Calculated properties

clean m-HfO2(-111), Cl atom (bonded to Ta, and to Hf of the surface; one of 2 alike) of intact adsorbed TaCl5, surface coverage 0.76 nm⁻² | PBEsol ΔSCF on r2SCAN+rVV10 geometries (remark: not checked against measurements) | core-level Cl 2p3/2 binding-energy shift (relative to Cl bonded to Ta in gaseous TaCl5, a mean over 5 such atoms) -1.98 eV
clean α-Al2O3(0001) surface, Cl atom (in Cl2Si; bonded to Si, and to Al of the surface; Cl-Si 2.35 Å, Cl-surface Al 2.28 Å) of the adsorbed product of the step SiCl3* → SiCl2* + Cl* (earlier: Si2Cl6 dissociates at its bond to SiCl3; SiCl3 = trichlorosilyl), surface coverage 0.73 nm⁻² | HSE06 ΔSCF on r2SCAN+rVV10 geometries (remark: not checked against measurements; the product may have lower forms) | core-level Cl 2p3/2 binding-energy shift (relative to Cl bonded to Si in gaseous Si2Cl6) -1.27 eV
α-cristobalite SiO2(101) with 2.4 OSiMe3 and 2.4 OH per nm², Cl atom (in Cl2OS; bonded to S; Cl-S 2.06 Å) of reacted SOCl2 (turned into CH3Cl2OS (with CH3 from the slab, on Si)), coverage 0.61 per nm² | HSE06 ΔSCF on r2SCAN+rVV10 geometries (remark: not checked against measurements; one of several forms of this termination; other products may be lower; less sure, as electrons probably drifted into a level that the hole pulls down) | core-level Cl 2p3/2 binding-energy shift (relative to Cl bonded to S in gaseous SOCl2) -1.43 eV